crystal, space group, case, theory, remark, substitution energy [eV]
CaY2Cu2Al7, "R-3m, No. 166", "Ga_Al center (6-fold site), 1-in-28 replacement", DFT (LDA), doubtful: it includes the strain energy of another functional's geometry, -0.12
La2ZnGa3Al4, "P-4m2, No. 115", "Hg_Ga center (5-fold site), 1-in-12 replacement", WC, doubtful: it includes the strain energy of another functional's geometry, -0.53
CrHfCN, "P4/mmm, No. 123", "W_Hf center, 1-in-8 replacement", hybrid DFT (HSE06), -, 2.58
Pb7S3Se4, "C2/m, No. 12", "Cl_S center (site 1 of 2), 1-in-9 replacement", PET-OMat-S (machine-learned potential), -, -0.88
ordered inverse spinel Mg2TiO4, -, "As_Mg center (6-fold site), 1-in-8 replacement", DFT (PBEsol), -, 5.74
RuAgF6, P-31c, "Fe substituting for Ru, 1 in 6", hybrid DFT (HSE06), doubtful: it includes the strain energy of another functional's geometry, 0.52
Ti3NTe, "Cmcm, No. 63", "Zr_Ti center (site 2 of 2), 1-in-18 replacement", optB88-vdW, doubtful: it includes the strain energy of another functional's geometry, 0.01
Pt5Se6Te4, P-3m1, "Nb substituting for Pt (next to 3 Se and 3 Te), 1 in 20", PET-OMat-S (machine-learned potential), doubtful: it includes the strain energy of another functional's geometry, 0.18
Mg2Ir5ZnB2, P4/mbm, "Cu substituting for Ir (14-fold site), 1 in 20", PET-OMat-S (machine-learned potential), -, 0.35
KNaTa2O6, "Fm-3m, No. 225", "Ca_Na center, 1-in-4 replacement", DFT (PBEsol), doubtful, -1.90
Cd7Se2Te5, R3m, "Hg substituting for Cd (site 4 of 7), 1 in 21", DFT (r2SCAN), -, 0.95
Rh2CuSi, "Fm-3m, No. 225", "Pd_Rh center, 1-in-16 replacement", SG4, doubtful: it includes the strain energy of another functional's geometry, 0.11
MnFe2Ge3, "Cmmm, No. 65", "In_Ge center (site 2 of 2), 1-in-18 replacement", BEEF-vdW, doubtful: it includes the strain energy of another functional's geometry, 0.68
Zr3Ru4Ga, "R-3m, No. 166", "Si_Ga center, 1-in-4 replacement", DFT (PBEsol), -, -0.45
TaWMo3N5, "P3m1, No. 156", "Mn_W center, 1-in-4 replacement", hybrid DFT (HSE06), doubtful: it includes the strain energy of another functional's geometry, -1.36
WPd9Zn2, "P4/mmm, No. 123", "In_Pd center (site 2 of 4), 1-in-36 replacement", DFT (PBEsol), doubtful, -1.32
D022 TaAl3, "I4/mmm, No. 139", "Zn_Ta center, 1-in-9 replacement", hybrid DFT (HSE06), -, 2.65
TaPt2Se5Te, "Cm, No. 8", "Sb_Te center, 1-in-6 replacement", r²SCAN+D3(BJ), "doubtful: the cells may differ in a second way, such as a distortion that only some of them made, so their differences needn't come from the stated change", 0.45
anti-CdI2-type Ti2O, -, "Al_Ti center, 1-in-18 replacement", DFT (PBEsol), -, 0.92
ThBrCl, "P21/m, No. 11", "I_Br center, 1-in-8 replacement", MACE-MPA-0 (machine-learned potential), doubtful: it includes the strain energy of another functional's geometry, 0.53
A15 Mo3Ge, Pm-3n, "Au substituting for Mo, 1 in 24", mBEEF, doubtful: it includes the strain energy of another functional's geometry, 2.51
Mg2ScCu, "C2/m, No. 12", "Li_Mg center (12-fold site), 1-in-16 replacement", hybrid DFT (HSE06), -, 0.30
Cd5ZnS6, "Pm, No. 6", "In_Cd center (site 1 of 5), 1-in-20 replacement", hybrid DFT (HSE06), -, 1.22
BeHg3Te4, "Amm2, No. 38", "Bi_Te center (next to 1 Be and 3 Hg), 1-in-16 replacement", DFT (r2SCAN), -, 1.34